Simulation summary

Crystal, System, Theory, Remark, Infrared band strength per cell for out-of-plane polarisation [km/mol]
α-cristobalite SiO2(101) slab bearing 4.9 single silanols (≡Si-OH) per square nanometer of surface, "band of the Mo-O stretch of OH bonded to Mo (mixed with the motion of the slab's own bonds; one mode per cell) at the reacting site after the step O-MoCl3(OH)* + H2O → O-MoCl2(OH)2* + HCl (earlier: MoCl5 binds at O-H and loses Cl as HCl, then H2O replaces the grafted group's Cl with OH, releasing HCl), slab model with a cell area of 1.6 nm²", GGA-PBEsol, "not checked against measurements; the product may have lower forms; less sure, as it couples to atoms that were held", 0.1